{"compound": "tantalum molybdenum sulfide TaMo3S8", "space_group": "P-6m2", "system": "-1.5% biaxial strain in the (0001) plane", "method": "PBE+D3(BJ)", "density of states within about 0.4 eV of the Fermi level [states/eV per atom]": 0.174, "energy relative to the unstrained cell [meV/atom]": 7.397, "mean in-plane stress, positive in tension [GPa]": -4.457}
{"compound": "titanium cobalt silicide TiCoSi", "space_group": "Pnma", "system": "+3% uniaxial strain along [010]", "method": "optB88-vdW", "density of states within about 0.4 eV of the Fermi level [states/eV per atom]": 0.832}
{"compound": "NbMo2WSe8", "space_group": "Pmm2", "system": "-1.5% biaxial strain in the (010) plane", "method": "DFT (LDA)", "density of states within about 0.4 eV of the Fermi level [states/eV per atom]": 0.353}
{"compound": "MnNi2Cu intermetallic", "space_group": "Cmmm", "method": "DFT (LDA)", "remark": "doubtful", "density of states within about 0.4 eV of the Fermi level [states/eV per atom]": 0.886}
{"compound": "hafnium titanium vanadium oxide Hf2TiVO8", "space_group": "C2/m", "system": "-2.4% biaxial strain in the (001) plane, other dimensions held", "method": "DFT-PBEsol", "remark": "doubtful", "density of states within about 0.4 eV of the Fermi level [states/eV per atom]": 0.271, "spin polarisation near the Fermi level [%]": 96.05}
{"compound": "Fe2Mo intermetallic", "space_group": "P6_3/mmc", "method": "DFT-PBEsol", "remark": "doubtful", "density of states within about 0.4 eV of the Fermi level [states/eV per atom]": 1.220, "spin polarisation near the Fermi level [%]": 9.69, "largest spin moment on one atom [μB]": 1.170}
{"compound": "TaNBr", "space_group": "P3m1", "system": "at 1.5 GPa", "method": "PBE+D3(BJ)", "density of states within about 0.4 eV of the Fermi level [states/eV per atom]": 0.415}
{"compound": "MoReS2Se2", "space_group": "Cm", "system": "-2.4% uniaxial strain along [010]", "method": "DFT (LDA)", "remark": "doubtful: the cells may differ in a second way, such as a distortion that only some of them made, so their differences needn't come from the stated change", "density of states within about 0.4 eV of the Fermi level [states/eV per atom]": 0.399}
{"compound": "Zr5AgSn3", "space_group": "P63/mcm", "method": "DFT-PBEsol", "density of states within about 0.4 eV of the Fermi level [states/eV per atom]": 0.733}
{"compound": "Fe3CoPt3Ni5 intermetallic", "space_group": "Pmmm", "method": "DFT-r2SCAN", "density of states within about 0.4 eV of the Fermi level [states/eV per atom]": 0.538, "spin polarisation near the Fermi level [%]": -45.28, "largest spin moment on one atom [μB]": 3.311}
{"compound": "copper gallium aluminum fluoride Cu6GaAlF12", "space_group": "R-3m", "method": "DFT-PBEsol", "remark": "doubtful", "density of states within about 0.4 eV of the Fermi level [states/eV per atom]": 0.248}
{"compound": "Ta5Ti2Ru7 intermetallic", "space_group": "P4/mmm", "method": "DFT-PBEsol", "density of states within about 0.4 eV of the Fermi level [states/eV per atom]": 0.819}
{"compound": "cobalt nickel silicide CoNi4Si10", "space_group": "R-3m", "system": "+0.75% uniaxial strain along [0001]", "method": "DFT (LDA)", "density of states within about 0.4 eV of the Fermi level [states/eV per atom]": 0.224, "energy relative to the unstrained cell [meV/atom]": 0.598, "uniaxial stress, positive in tension [GPa]": 1.860}
{"compound": "Mo2Ta2S7Se", "space_group": "P3m1", "system": "on the lattice of Mo2V2S7Se", "method": "DFT-PBE", "remark": "doubtful", "density of states within about 0.4 eV of the Fermi level [states/eV per atom]": 0.346}
{"compound": "nickel cobalt selenide NiCo2Se4", "space_group": "Fd-3m", "system": "-1% biaxial strain in the (001) plane", "method": "DFT-r2SCAN", "density of states within about 0.4 eV of the Fermi level [states/eV per atom]": 0.464}
{"compound": "Ba4As3", "space_group": "I-43d", "system": "-4.5% uniaxial strain along [001]", "method": "DFT-PBEsol", "density of states within about 0.4 eV of the Fermi level [states/eV per atom]": 0.636, "energy relative to the unstrained cell [meV/atom]": 13.83, "uniaxial stress, positive in tension [GPa]": -2.866}
{"compound": "Si7C4Ge3", "space_group": "R3m", "system": "at 0.5 GPa", "method": "rev-vdW-DF2", "density of states within about 0.4 eV of the Fermi level [states/eV per atom]": 0.252}
{"compound": "zirconium molybdenum rhenium sulfide ZrMo2ReS8", "space_group": "P3m1", "system": "+1.2% biaxial strain in the (0001) plane", "method": "PBE+D3(BJ)", "remark": "doubtful", "density of states within about 0.4 eV of the Fermi level [states/eV per atom]": 0.280}
{"compound": "hafnium zirconium titanium nitride HfZrTiN3", "space_group": "P3m1", "system": "+1.6% biaxial strain in the (0001) plane, other dimensions held", "method": "DFT-r2SCAN", "density of states within about 0.4 eV of the Fermi level [states/eV per atom]": 0.358, "energy relative to the unstrained cell [meV/atom]": 10.61, "mean in-plane stress, positive in tension [GPa]": 9.556}
{"compound": "TaNb3V2N6", "space_group": "P3m1", "system": "+0.75% biaxial strain in the (0001) plane", "method": "DFT-r2SCAN", "density of states within about 0.4 eV of the Fermi level [states/eV per atom]": 0.153, "energy relative to the unstrained cell [meV/atom]": 2.533, "mean in-plane stress, positive in tension [GPa]": 5.607}
{"compound": "Ba2LaCu2TlO7", "space_group": "Pmm2", "system": "+0.5% uniaxial strain along [001]", "method": "DFT-PBEsol", "remark": "doubtful", "density of states within about 0.4 eV of the Fermi level [states/eV per atom]": 0.157}
{"compound": "CoO", "space_group": "R-3m", "measured": "CoO (NaCl type, Fm-3m): ordered moment = 3.8 μB (for Co, extrapolated to 0 K)", "method": "DFT-PBE", "density of states within about 0.4 eV of the Fermi level [states/eV per atom]": 0.993, "largest spin moment on one atom [μB]": 2.372}
{"compound": "Zr2CN", "space_group": "P4/mmm", "system": "+3.6% shear strain between [110] and [001]", "method": "DFT-PBEsol", "density of states within about 0.4 eV of the Fermi level [states/eV per atom]": 0.259, "energy relative to the unstrained cell [meV/atom]": 7.973, "shear stress [GPa]": 5.783}
{"compound": "In8N7As", "space_group": "Cm", "method": "DFT-r2SCAN", "density of states within about 0.4 eV of the Fermi level [states/eV per atom]": 0.049}
{"compound": "WMoGe2Si2", "space_group": "Cm", "system": "+2% biaxial strain in the (001) plane, other dimensions held", "method": "DFT-PBEsol", "density of states within about 0.4 eV of the Fermi level [states/eV per atom]": 0.213, "energy relative to the unstrained cell [meV/atom]": 17.73, "mean in-plane stress, positive in tension [GPa]": 9.629}
{"compound": "Cu3Se2Te", "space_group": "P3m1", "system": "+2% biaxial strain in the (0001) plane", "method": "DFT-PBEsol", "density of states within about 0.4 eV of the Fermi level [states/eV per atom]": 0.351, "energy relative to the unstrained cell [meV/atom]": 6.384, "mean in-plane stress, positive in tension [GPa]": 2.560}
{"compound": "Nb7Co6", "space_group": "R-3m", "method": "DFT-PBEsol", "density of states within about 0.4 eV of the Fermi level [states/eV per atom]": 1.065}
{"compound": "BiSbTe4", "space_group": "C2/m", "method": "vdW-DF-C09", "density of states within about 0.4 eV of the Fermi level [states/eV per atom]": 0.567}
{"compound": "molybdenum tin sulfide MoSn3S8", "space_group": "R-3m", "method": "PW91", "density of states within about 0.4 eV of the Fermi level [states/eV per atom]": 0.487, "shear modulus (Hill average) [GPa]": 20.65, "Young's modulus (Hill average) [GPa]": 51.44, "elastic constant C11 [GPa]": 54.11, "elastic constant C12 [GPa]": 19.33, "elastic constant C13 [GPa]": 18.09}
{"compound": "niobium tungsten selenide NbW3Se8", "space_group": "Pmm2", "system": "-3% biaxial strain in the (010) plane", "method": "PBE+D3(BJ)", "remark": "doubtful", "density of states within about 0.4 eV of the Fermi level [states/eV per atom]": 0.300}
{"compound": "barium calcium lead oxide Ba2CaPb3O9", "space_group": "P-3m1", "method": "DFT-r2SCAN", "density of states within about 0.4 eV of the Fermi level [states/eV per atom]": 0.259}
{"compound": "NbWAl10 intermetallic", "space_group": "R-3", "system": "-2% uniaxial strain along [0001]", "method": "DFT-r2SCAN", "density of states within about 0.4 eV of the Fermi level [states/eV per atom]": 0.186, "energy relative to the unstrained cell [meV/atom]": 5.430, "uniaxial stress, positive in tension [GPa]": -5.658}